| Crystal | Space group | Case | Theory | Remark | Result |
|---|---|---|---|---|---|
| hydroxylated w-ZnO(0001) with a bridging OH coverage of 5.6 nm⁻² | - | C atom (in C5H15N2Sn; bonded to 3 H and N; one of 4 alike) of the adsorbed product of the step O-H* + SnMe(NMe2)3 → O-SnMe(NMe2)2* + HNMe2, coverage 0.92 per nm² | r2SCAN on r2SCAN+rVV10 geometries | the slab has an unscreened polarization field; the product may have lower forms | Bader atomic charge q(C) in the electronic ground state 0.40 e; Bader atomic charge q(C) in the core-hole final state, hole charge counted -0.75 e; core-hole-induced increase in the adsorbate's Bader electron count (overestimates CT) 0.16; spread of the C 1s initial-state shifts across like atoms (highest minus lowest) 0.33 eV |
| gas-phase dissociative electron attachment e⁻ + WF6(thf) → WF5(thf)⁻ + F | - | thf: tetrahydrofuran | PBE0-D3(BJ)//ωB97X-D3(BJ) | not checked against measurements | Eth (thermochemical, 0 K) 2.27 eV |
| cubic HfC (hafnium carbide) | Fm3̄m | interstitial Si | PBEsol on r2SCAN geometries | not checked against measurements | heat of solution of Si from bulk silicon 5.57 eV |
| Sr₅Ti₄O₁₃:Al,Nb (RP structure, 1 Al_Ti and 1 Nb_Ti per 2 f.u.) | - | lowest arrangement found, stress-free, space group C2, the ideal Ruddlesden-Popper cell's axes a ≤ b | r2SCAN+rVV10 | not checked against measurements; includes local shifts around the defects | average Ti polar off-centering along a 0.000 Å; b component of the average Ti polar displacement 0.000 Å; mean Ti polar displacement along the c axis 0.005 Å; ionic polarization P_ion (nominal charges) 0.1 μC cm⁻² |
| hexagonal WC (tungsten carbide) | P6̄m2 | Au diffusion by exchange with a vacancy, on W's site, paired with a vacancy of W | r2SCAN meta-GGA | not checked against measurements | vacancy–solute binding energy, positive for attraction 1.23 eV |
| AlN (aluminum nitride) | - | vacancy–Ga defect pair (V_N–Ga_Al), charge -2, spin 1/2, about Cs symmetry, nucleus: N with 4 Al at 1.88 to 2.01 Å, 2.01 Å from the atom with the most spin, mean of 2 alike | HSE06 hybrid DFT | - | ¹⁴N HFC principal value Aii (lowest in magnitude) 15.9 MHz; principal component of A(¹⁴N) with the second-largest magnitude 16.1 MHz; largest-magnitude principal component of the nitrogen-14 hyperfine interaction 20.0 MHz; core-polarization contribution to the ¹⁴N isotropic hyperfine coupling constant -0.92 MHz |
| cubic Cu₂O (copper oxide) | Pn3̄m | Ti on the Cu site | r2SCAN meta-GGA | - | distance between Ti and its nearest neighbor O in the 0 charge state 1.78 Å; Ti displacement from the ideal lattice site, charge state 0 0.65 Å |
| pristine (0001) facet of hexagonal-phase La₂O₃ | - | surface O atom (bonded to H and 3 La; donating an H bond to O; 0.4 Å above the adsorbate-free surface's top heavy atom) beside reacted HCOOH (split into CHO2 (on La) and H (on O)), coverage 0.83 per nm² | r2SCAN+rVV10 | other products may be lower | O-H bond distance 0.97 Å; length of the shortest oxygen–lanthanum bond 2.54 Å; maximum O–La bond length 2.61 Å; r(H···O) as hydrogen-bond donor 2.23 Å |